DFT results

- Mg5Zn in Amm2: HSEsol density of states within about 0.2 eV of the Fermi level 0.284 states/eV per atom
- orthorhombic PdAu4 in Immm: BEEF-vdW density of states within about 0.2 eV of the Fermi level 0.309 states/eV per atom
- monoclinic ordered Hf0.5Zr0.5Se3 in Pm, with the lattice vectors of HfZrS6: LDA density of states within about 0.2 eV of the Fermi level 0.203 states/eV per atom
- UCoGa in P-62m, +2.4% biaxial strain in the (0001) plane: LDA density of states within about 0.2 eV of the Fermi level 1.583 states/eV per atom, spin polarisation near the Fermi level 54.15 %, largest spin moment on one atom 1.011 μB